{"formula": "Cr₂Ge₂Ni₂O₉", "sg": "#165", "xc": "r2SCAN+U", "computed min. direct gap [eV]": 2.81}
{"formula": "KTe₂Y", "sg": "#166", "case": "carriers: electrons", "xc": "a model fitted to full electron-phonon transport (PBEsol, on bands fitted to HSE06's)", "highest direction-averaged electron power factor (PF), modelled by a fit to full matrix elements [μW/(cm K²)]": 14}
{"formula": "CaCuO₂", "sg": "#63", "xc": "r2SCAN+U", "formation energy from the elements [eV/atom]": -2.04}
{"formula": "Ba₅IO₁₂V₃", "sg": "#176", "case": "temperature: 300", "xc": "Boltzmann equation in PET-MAD, on a structure that the potential relaxed and DFT didn't", "direction-averaged lattice thermal conductivity at 300 K from the phonon BTE with a machine-learning interatomic potential [W m⁻¹ K⁻¹]": 0.79, "MLIP-BTE lattice thermal conductivity κ_L in the best-conducting direction at 300 K [W m⁻¹ K⁻¹]": 1.10, "lattice thermal conductivity along the least conductive direction at 300 K (BTE, machine-learned potential) [W m⁻¹ K⁻¹]": 0.64, "anisotropy factor κ_lat(max)/κ_lat(min) at T = 300 K from the BTE with MLIP force constants": 1.72, "average lattice thermal conductivity without isotope scattering at 300 K from the Boltzmann transport equation with a machine-learned interatomic potential [W m⁻¹ K⁻¹]": 0.80, "average phonon linewidth as a percentage of frequency at 300 K from a BTE calculation with a machine learning potential (MLP) [%]": 7.10}
{"formula": "CoFe₂Ni", "sg": "#225", "xc": "r2SCAN", "formation energy from the elements [eV/atom]": -0.08}
{"formula": "Th₂Zn₁₇", "sg": "#166", "case": "(0001) surface", "xc": "r2SCAN", "γ_surf [J m-2]": 1.20}
{"formula": "F₆K₅MnNbO₅Zr", "sg": "#75", "case": "(001) surface", "xc": "r2SCAN+U+rVV10", "γ_surf [J m-2]": 0.30}
{"formula": "NaSe₂Zr", "sg": "#141", "case": "(101) surface", "xc": "r2SCAN", "workfunction [eV]": 3.04}
{"formula": "GeOsPa", "sg": "#62", "xc": "r2SCAN", "net magnetization [μB per atom]": 0.00}
{"formula": "Ag₃Li₄Se", "sg": "#63", "case": "(110) surface", "xc": "r2SCAN", "γ_surf [J m-2]": 0.65}
{"formula": "As₄CdGa₂Ge", "sg": "#17", "xc": "Boltzmann equation in r2SCAN+rVV10", "ratio of κ_L in the most conductive direction to that in the least conductive at 300 K (Boltzmann transport, r²SCAN)": 1.18, "300 K lattice thermal conductivity (LTC) in the lowest-κ direction from r2SCAN Boltzmann transport calculations [W m⁻¹ K⁻¹]": 8.50, "mean fractional phonon linewidth at T = 300 K from r²SCAN Boltzmann transport calculations [%]": 0.85, "r²SCAN+rVV10 κ_l,avg at T = 300 K [W m⁻¹ K⁻¹]": 9.1}
{"formula": "Be₃MoN₄", "sg": "#31", "case": "(010) surface", "xc": "r2SCAN", "ionization potential [eV]": 6.23}